First-principles data

At the AM05 level, rock-salt MgS (space group Fm-3m) shows a directional harmonic mean hole mass ⟨1/m$_h$*⟩⁻¹ of 0.489 m_0.